Computed values

A neutral Mo vacancy (next to 4 Mo and 4 Ta) in Ta2Mo3 (R-3m) (35-atom cell) was studied in DFT-r2SCAN, where its density of states within about 0.4 eV of the Fermi level equals 0.591 states/eV per atom.
A Pd dopant on a Ru site (PdRu) in PuRu2 (No. 227) (1 out of 16) was studied in DFT-PBEsol, where its density of states within about 0.4 eV of the Fermi level equals 2.242 states/eV per atom, its spin polarisation near the Fermi level equals 61.86 %, its net spin moment of the cell equals 32.81 μB and its largest spin moment on one atom equals 4.601 μB.
Within MGGAC, a neutral Sc vacancy (VSc) (13-fold site) in Sc4RuAg3 (No. 123) (supercell of 32 atoms) is found to have a density of states within about 0.4 eV of the Fermi level of 0.773 states/eV per atom.
Within r2SCAN+rVV10, an In dopant on a Si site (InSi) (next to 3 C) in Ge2SiC (No. 6) (1 out of 6) is found to have a density of states within about 0.4 eV of the Fermi level of 0.086 states/eV per atom.
Within rVV10, a neutral Ti-on-Co antisite (site 2 of 2) in TiCo4Al5 (P4/mmm) (40-atom cell) is found to have a density of states within about 0.4 eV of the Fermi level of 0.630 states/eV per atom.
Ta substituting for Sc in CaScTiPt2 (I-4m2) (1 in 5) was studied in r2SCAN+SOC, where its density of states within about 0.4 eV of the Fermi level equals 0.664 states/eV per atom.
Within DFT-r2SCAN, VCrIrSi (No. 216) is found to have a density of states within about 0.4 eV of the Fermi level of 0.395 states/eV per atom.
Within HSE12, a neutral Mg vacancy (VMg) (next to 1 Au, 6 Mg and 3 Rh) in Mg8Rh2Au (No. 2) (supercell of 33 atoms) is found to have a density of states within about 0.4 eV of the Fermi level of 0.307 states/eV per atom.